Calculated properties

| crystal | system | method | remark | core-level Ga 2p binding-energy shift (relative to its element's mean in the defect-free film) [eV] |
|---|---|---|---|---|
| amorphous InGaZnO$_4$ with a low mass density of 5.24 g cm⁻³ | Ga atom (neighbours O at 1.81, 1.83 and 1.83 Å; H at 1.64 Å; nearest metal Zn at 2.68 Å; 1.64 Å from the defect) at an O vacancy holding one H (charge +1; as H on metal; the missing O was bonded to 2 Ga and 1 Zn; nearest metals Ga at 1.8 Å, Ga at 1.9 Å, Zn at 2.6 Å, Zn at 3.0 Å and Zn at 3.2 Å) | HSE06 ΔSCF on r²SCAN geometries | not checked against measurements; a learned potential made the glass; without the cell's charged background, about 0.2 eV higher per unit of positive charge | 0.21 |